Computed values

Formula  System  Functional  Remark  E(+1/0) − EV, with EV of GaAs [eV]  E(0/-1) − EV, with EV of GaAs [eV]
As atom with a dangling bond and two back bonds to Ga near the boundary between Al2O3 and As-terminated (001) GaAs  0.7 Å into the GaAs from its upper (001) interface with Al2O3, arsenic-terminated (interface 1)  r2SCAN  one site in one model; a metastable level in HSE06; the same calculation in HSE06 failed its lab check on Si and SiC  0.73  0.46